{"formula": "orthorhombic NdPtGe2", "sg": "Immm", "xc": "DFT-r2SCAN", "interband part of Im ε(ω) at a photon energy of 0.5 eV": 36, "interband part of Im ε(ω) at a photon energy of 0.75 eV": 32, "interband part of Im ε(ω) at a photon energy of 1 eV": 19, "interband part of Im ε(ω) at a photon energy of 1.25 eV": 19, "interband part of Im ε(ω) at a photon energy of 1.5 eV": 19, "interband part of Im ε(ω) at a photon energy of 2 eV": 18}
{"formula": "monoclinic Pd8SiSb2", "sg": "C2/m", "xc": "DFT-r2SCAN", "interband part of Im ε(ω) at a photon energy of 0.5 eV": 50, "interband part of Im ε(ω) at a photon energy of 0.75 eV": 40, "interband part of Im ε(ω) at a photon energy of 1 eV": 34, "interband part of Im ε(ω) at a photon energy of 1.25 eV": 36, "interband part of Im ε(ω) at a photon energy of 1.5 eV": 26, "interband part of Im ε(ω) at a photon energy of 2 eV": 15}
{"formula": "tetragonal YRuIrGe2", "sg": "I-4m2", "xc": "DFT-r2SCAN", "interband part of Im ε(ω) at a photon energy of 0.5 eV": 12, "interband part of Im ε(ω) at a photon energy of 0.75 eV": 25, "interband part of Im ε(ω) at a photon energy of 1 eV": 19, "interband part of Im ε(ω) at a photon energy of 1.25 eV": 11, "interband part of Im ε(ω) at a photon energy of 1.5 eV": 11, "interband part of Im ε(ω) at a photon energy of 2 eV": 15}
{"formula": "Pd2AgAu", "sg": "P4/mmm", "xc": "DFT-r2SCAN", "interband part of Im ε(ω) at a photon energy of 3 eV": 11, "interband part of Im ε(ω) at a photon energy of 5 eV": 4.9}
{"formula": "monoclinic Zr4SnTe5", "sg": "C2/m", "xc": "r2SCAN+rVV10", "interband part of Im ε(ω) at a photon energy of 0.5 eV": 17, "interband part of Im ε(ω) at a photon energy of 0.75 eV": 12, "interband part of Im ε(ω) at a photon energy of 1 eV": 16, "interband part of Im ε(ω) at a photon energy of 1.25 eV": 16, "interband part of Im ε(ω) at a photon energy of 1.5 eV": 13, "interband part of Im ε(ω) at a photon energy of 2 eV": 12}
{"formula": "La2YTe4", "sg": "I-42d", "xc": "r2SCAN+rVV10", "interband part of Im ε(ω) at a photon energy of 0.5 eV": 8.3, "interband part of Im ε(ω) at a photon energy of 0.75 eV": 10, "interband part of Im ε(ω) at a photon energy of 1 eV": 3.6, "interband part of Im ε(ω) at a photon energy of 1.25 eV": 3.0, "interband part of Im ε(ω) at a photon energy of 1.5 eV": 2.9, "interband part of Im ε(ω) at a photon energy of 2 eV": 2.5}
{"formula": "monoclinic YAg5", "sg": "C2/m", "xc": "DFT-r2SCAN", "interband part of Im ε(ω) at a photon energy of 3 eV": 7.8, "interband part of Im ε(ω) at a photon energy of 5 eV": 5.5}
{"formula": "hexagonal BaRh3Cu2", "sg": "P6/mmm", "xc": "DFT-r2SCAN", "interband part of Im ε(ω) at a photon energy of 0.5 eV": 83, "interband part of Im ε(ω) at a photon energy of 0.75 eV": 79, "interband part of Im ε(ω) at a photon energy of 1 eV": 35, "interband part of Im ε(ω) at a photon energy of 1.25 eV": 29, "interband part of Im ε(ω) at a photon energy of 1.5 eV": 37, "interband part of Im ε(ω) at a photon energy of 2 eV": 21}
{"formula": "Ta5Nb4Ir", "sg": "P4/mmm", "xc": "DFT-r2SCAN", "interband part of Im ε(ω) at a photon energy of 0.5 eV": 107, "interband part of Im ε(ω) at a photon energy of 0.75 eV": 55, "interband part of Im ε(ω) at a photon energy of 1 eV": 39, "interband part of Im ε(ω) at a photon energy of 1.25 eV": 34, "interband part of Im ε(ω) at a photon energy of 1.5 eV": 27, "interband part of Im ε(ω) at a photon energy of 2 eV": 18}
{"formula": "hexagonal Ti6MnP2", "sg": "P-62m", "xc": "DFT-r2SCAN", "interband part of Im ε(ω) at a photon energy of 0.5 eV": 72, "interband part of Im ε(ω) at a photon energy of 0.75 eV": 56, "interband part of Im ε(ω) at a photon energy of 1 eV": 41, "interband part of Im ε(ω) at a photon energy of 1.25 eV": 38, "interband part of Im ε(ω) at a photon energy of 1.5 eV": 36, "interband part of Im ε(ω) at a photon energy of 2 eV": 23}
{"formula": "CaScAg4", "sg": "Cmmm", "xc": "DFT-r2SCAN", "interband part of Im ε(ω) at a photon energy of 3 eV": 7.3, "interband part of Im ε(ω) at a photon energy of 5 eV": 4.8}
{"formula": "tetragonal Mn6FeIr", "sg": "P4/mmm", "xc": "DFT-r2SCAN", "interband part of Im ε(ω) at a photon energy of 3 eV": 20, "interband part of Im ε(ω) at a photon energy of 5 eV": 8.7}
{"formula": "tetragonal Ca4Ag3Bi8", "sg": "P-4m2", "xc": "r2SCAN+rVV10", "interband part of Im ε(ω) at a photon energy of 0.5 eV": 118, "interband part of Im ε(ω) at a photon energy of 0.75 eV": 63, "interband part of Im ε(ω) at a photon energy of 1 eV": 37, "interband part of Im ε(ω) at a photon energy of 1.25 eV": 22, "interband part of Im ε(ω) at a photon energy of 1.5 eV": 13, "interband part of Im ε(ω) at a photon energy of 2 eV": 6.8}
{"formula": "tetragonal Ba2In", "sg": "I4/mmm", "xc": "DFT-r2SCAN", "interband part of Im ε(ω) at a photon energy of 0.5 eV": 54, "interband part of Im ε(ω) at a photon energy of 0.75 eV": 37, "interband part of Im ε(ω) at a photon energy of 1 eV": 24, "interband part of Im ε(ω) at a photon energy of 1.25 eV": 20, "interband part of Im ε(ω) at a photon energy of 1.5 eV": 13, "interband part of Im ε(ω) at a photon energy of 2 eV": 9.6}
{"formula": "monoclinic Pd4Pt3Ga", "sg": "C2/m", "xc": "DFT-r2SCAN", "interband part of Im ε(ω) at a photon energy of 3 eV": 11, "interband part of Im ε(ω) at a photon energy of 5 eV": 5.6}
{"formula": "monoclinic Ca5Zn4", "sg": "C2/m", "xc": "DFT-r2SCAN", "interband part of Im ε(ω) at a photon energy of 3 eV": 2.9, "interband part of Im ε(ω) at a photon energy of 5 eV": 2.9}